Calculated properties

Crystal; Case; Functional; Remark; Net s spin on the atom (in its PAW sphere) [electrons]; Net p spin on the atom (in its PAW sphere) [electrons]
amorphous Ga-Zn oxide (Ga:Zn = 1:5); "O atom (neighbours Ga at 1.81 Å (which has 4 O), Zn at 1.93 Å (3 O), Zn at 2.00 Å (5 O); 2.7 Å from the defect) at interstitial H (charge 0; as H on metal; nearest metals Zn at 1.6 Å, Zn at 1.7 Å, Zn at 2.6 Å, Zn at 2.7 Å and Ga at 3.3 Å)"; LAK on r²SCAN geometries; "a learned potential made the glass; the structure isn't a minimum in HSE06; this form is never the stable one in HSE06"; 0.002; 0.083